Computed values

| Crystal | Symmetry | System | Method | Remark | Result |
|---|---|---|---|---|---|
| Ti2CoNiSi8 | Cmmm | neutral Ni interstitial, 24-atom cell | DFT-PBEsol | - | density of states within about 0.4 eV of the Fermi level 0.367 states/eV per atom |
| rhombohedral GeSb2Se4 | R-3m | - | BLYP | - | density of states within about 0.4 eV of the Fermi level 0.427 states/eV per atom |
| monoclinic TiNbSiGe | Cm | - | DFT-PBE | - | density of states within about 0.4 eV of the Fermi level 0.499 states/eV per atom |
| rock-salt cadmium monoxide | - | neutral interstitial Cu, 32-atom cell | DFT-PBE | - | density of states within about 0.4 eV of the Fermi level 0.038 states/eV per atom |
| monoclinic HfZr2N2 | P2/m | - | DFT (r2SCAN) | - | density of states within about 0.4 eV of the Fermi level 0.388 states/eV per atom; energy of mixing from Hf3N2 and Zr3N2 in the R-3m structure -1.534 meV/atom |
| tetragonal WGeSi | I4mm | Mo incorporated on the W sublattice, 1 in 9 | DFT-PBEsol | - | density of states within about 0.4 eV of the Fermi level 0.196 states/eV per atom |
| CaBe2Ge2 | Cmme | Al substituting for Be (4-fold site), 1 in 12 | DFT-PBE | - | density of states within about 0.4 eV of the Fermi level 0.145 states/eV per atom |
| TaWMoN3 | Pmn21 | - | WC | - | density of states within about 0.4 eV of the Fermi level 0.446 states/eV per atom |
| rhombohedral PbCdTe2 | R-3m | neutral Pb-on-Te antisite defect, 28-atom cell | DFT (LDA) | - | density of states within about 0.4 eV of the Fermi level 0.264 states/eV per atom |
| C15 NaAu2 | - | Cd incorporated on the Na sublattice, 1 in 8 | DFT (r2SCAN) | - | density of states within about 0.4 eV of the Fermi level 0.243 states/eV per atom |
| MoNiSi | F-43m | - | revPBE | - | density of states within about 0.4 eV of the Fermi level 1.034 states/eV per atom; spin polarisation near the Fermi level 17.25 %; largest spin moment on one atom 0.970 μB |
| delafossite PdCoO2 | R-3m | N substituting for O, 25% N | DFT-PBE | doubtful | density of states within about 0.4 eV of the Fermi level 0.573 states/eV per atom; spin polarisation near the Fermi level -20.99 % |
| monoclinic Ta2PdS6 | C2/m | neutral Pd-on-S antisite defect (site 3 of 3), 27-atom cell | r²SCAN+rVV10 | - | density of states within about 0.4 eV of the Fermi level 0.106 states/eV per atom |
| trigonal W2V2S7Te | P3m1 | P incorporated on the S sublattice (site 7 of 7), 14.3% P | DFT (LDA) | - | density of states within about 0.4 eV of the Fermi level 0.637 states/eV per atom; net spin moment of the cell 0.001 μB; largest spin moment on one atom 0.001 μB |
| monoclinic SnSiGe2S4Se4 | Pm | - | PBE+D3(BJ) | - | density of states within about 0.4 eV of the Fermi level 0.157 states/eV per atom; shear modulus (Hill average) 22.29 GPa; Young's modulus (Hill average) 56.07 GPa; highest zone-centre vibration of the computed cell 433.6 cm⁻¹; energy of mixing from SnGeS2Se2 and SiGeS2Se2 in the P21/m structure 17.14 meV/atom; Poisson's ratio (Hill average) 0.258 |
| CsCl-type iron rhodium | - | Mn incorporated on the Fe sublattice, 25% Mn | DFT-PBE | doubtful | density of states within about 0.4 eV of the Fermi level 0.794 states/eV per atom |